{"compound": "orthorhombic dicalcium silicide", "method": "PET-OMAD-S (machine-learned potential)", "minimum optical phonon frequency ω_min at the Γ point (imaginary modes negative) [cm⁻¹]": 96.13}
{"compound": "ordered RbCaCl2.5Br0.5", "space_group": "#65", "system": "constrained to the Cs2Ca2Cl5Br lattice", "method": "PBEsol", "minimum optical phonon frequency ω_min at the Γ point (imaginary modes negative) [cm⁻¹]": -39.56}
{"compound": "Mn3Co3AsP2", "space_group": "#189", "method": "PET-OMat-S (machine-learned potential)", "minimum optical phonon frequency ω_min at the Γ point (imaginary modes negative) [cm⁻¹]": 127.8}
{"compound": "ordered Cd0.5Hg0.5Se", "space_group": "#31", "method": "PBE", "minimum optical phonon frequency ω_min at the Γ point (imaginary modes negative) [cm⁻¹]": 21.63}
{"compound": "Zr5WN6 (zirconium tungsten nitride)", "space_group": "#12", "method": "MACE-MPA-0 (machine-learned potential)", "minimum optical phonon frequency ω_min at the Γ point (imaginary modes negative) [cm⁻¹]": -66.72}
{"compound": "SnMoS4 (tin molybdenum sulfide)", "space_group": "#187", "system": "(0001) in-plane biaxial strain of +0.75%", "method": "PET-MAD-S 1.6+D3(BJ) (machine-learned potential)", "minimum optical phonon frequency ω_min at the Γ point (imaginary modes negative) [cm⁻¹]": 10.64}
{"compound": "Hf3CN2", "space_group": "#11", "method": "PET-OMAD-S (machine-learned potential)", "minimum optical phonon frequency ω_min at the Γ point (imaginary modes negative) [cm⁻¹]": 107.3}
{"compound": "ordered In0.5Al0.5Sb0.25As0.75", "space_group": "#160", "method": "PET-OMat-S (machine-learned potential)", "minimum optical phonon frequency ω_min at the Γ point (imaginary modes negative) [cm⁻¹]": 31.82}
{"compound": "GdMn2Sb2", "space_group": "P-3m1", "method": "MACE-MPA-0 (machine-learned potential)", "minimum optical phonon frequency ω_min at the Γ point (imaginary modes negative) [cm⁻¹]": 67.07}
{"compound": "tungsten disulfide", "system": "atomically thin sheet, +2% in-plane uniaxial strain perpendicular to the shortest lattice vector", "method": "MACE-MPA-0+D3(BJ) (machine-learned potential)", "minimum optical phonon frequency ω_min at the Γ point (imaginary modes negative) [cm⁻¹]": 263.4}
{"compound": "3C-silicon carbide", "space_group": "#216", "system": "(001) in-plane biaxial strain of +3%", "method": "non-SCC DFTB (tight binding)", "minimum optical phonon frequency ω_min at the Γ point (imaginary modes negative) [cm⁻¹]": 560.0}
{"compound": "Zn-Ag compound ZnAg3", "space_group": "#65", "system": "constrained to the AuAg3 lattice", "method": "PET-OMat-S (machine-learned potential)", "minimum optical phonon frequency ω_min at the Γ point (imaginary modes negative) [cm⁻¹]": 21.31}
{"compound": "rock-salt SnSb", "space_group": "Fm-3m", "system": "-1% uniaxial strain along [001]", "method": "MACE-MPA-0 (machine-learned potential)", "minimum optical phonon frequency ω_min at the Γ point (imaginary modes negative) [cm⁻¹]": 50.42}
{"compound": "cobalt tetraphosphide", "space_group": "#71", "method": "PBEsol", "minimum optical phonon frequency ω_min at the Γ point (imaginary modes negative) [cm⁻¹]": -91.41}
{"compound": "ordered In0.5Ga0.5P0.5As0.5", "space_group": "#160", "system": "(0001) in-plane biaxial strain of +1%, no out-of-plane cell relaxation", "method": "GFN1-xTB (tight binding)", "minimum optical phonon frequency ω_min at the Γ point (imaginary modes negative) [cm⁻¹]": 37.98}
{"compound": "Fe2PtNi", "space_group": "Cmmm", "method": "MACE-MPA-0 (machine-learned potential)", "minimum optical phonon frequency ω_min at the Γ point (imaginary modes negative) [cm⁻¹]": 99.63}